{"compound": "Ti at the Σ11 (332)[11̄0] symmetric tilt grain boundary in fcc Cu", "system": "0.83 at/nm² of solute", "method": "RPBE", "remark": "the same calculation in r2SCAN missed its lab check", "segregation energy at the most stable site, relative to the most stable site in bulk Cu (negative = bound) [eV]": -0.23}